DFT results

According to r²SCAN, SrBe3O4 [P-62c] has a self-trapping energy EST of a hole of 0.70 eV and a self-trapped hole level depth of 1.88 eV. At the r²SCAN level, tetragonal lanthanum oxychloride shows a self-trapping energy EST of a hole of 0.51 eV and a self-trapped hole level depth of 1.43 eV. According to r²SCAN, rhombohedral barium titanate [R3m] has a self-trapping energy EST of a hole of 0.29 eV and a self-trapped hole level depth of 1.12 eV. At the r²SCAN level, cubic perovskite rubidium magnesium fluoride [Pm-3m] shows a self-trapping energy EST of a hole of 1.31 eV and a self-trapped hole level depth of 4.02 eV. At the r²SCAN level, Cs2SbF5 [Cmcm] shows a self-trapping energy EST of a hole of 1.41 eV and a self-trapped hole level depth of 3.04 eV. At the r²SCAN+rVV10 level, B2 potassium chloride shows a self-trapping energy EST of a hole of 0.81 eV, a self-trapped hole level depth of 2.57 eV and a hole polaron migration barrier of 0.20 eV. According to r²SCAN, K2HgSiO4 [C2] has a self-trapping energy EST of a hole of 0.42 eV and a self-trapped hole level depth of 1.17 eV.